Simulation summary

- a free-standing (001) film of 6 cation layers cut from polar orthorhombic (Pca21) Hf0.5Zr0.5O2, polar axis c, Hf and Zr in alternate planes, 1×2 cell, with 2 × (OH⁻ added on the positive face and H⁺ added on the negative face), doped with 1 Ge for Hf per 53 Å² cell, dopants in the outermost cation layer at the polarization's positive face: r2SCAN+rVV10 (remark: not checked against measurements) solution energy (taking up rutile GeO2 and giving off monoclinic HfO2) -0.409 eV per Ge